{"formula": "bare Mo(110) versus bare amorphous Al2O3", "case": "initial uptake of MoCl5 with no inhibitor, precursor at 10 Pa", "xc": "transition-state theory on rev-vdW-DF2//r2SCAN+rVV10 (no better than guessing on published processes)", "remark": "this method missed its lab check on sticking probabilities; first steps on ideal surfaces, not a film's selectivity; one patch of a glass that a learned potential made; the limits are for a further step that takes 1 s or no time; this approach missed its lab check on selectivity; uptake on Mo(110) may be too high; uptake on bare Al2O3 may be too high", "lower limit of log10 of the uptake rate on Mo(110) over that on bare Al2O3 (550 °C)": 0.0, "upper limit of log10 of the uptake rate on Mo(110) over that on bare Al2O3 (550 °C)": 1.1}